PET-OMat-S+D3(BJ) (machine-learned potential) predicts that KTaSe2 [P-6m2] (remark: without LO-TO splitting) has a top zone-centre optical mode of 272 cm⁻¹.

DFT (PBEsol) predicts that IrGe₂ [Pnnm] has a lowest optical-branch frequency at the BZ center (negative for an imaginary mode) of 56.21 cm⁻¹, a λe-ph of 0.579 and an electron mean free path (EMFP) at room temperature of 4.814 nm.